First-principles data

crystal  space group  case  functional  result
(110)-oriented Ba2AuP surface  Fm-3m, No. 225  film 8.3 angstroms in thickness  HSE06  ionisation energy 3.11 eV
In5As3PSb  P1, No. 1  -  r2SCAN  mixing enthalpy with respect to I-4 In5As4Sb and I-4 In5P4Sb 1.048 meV/atom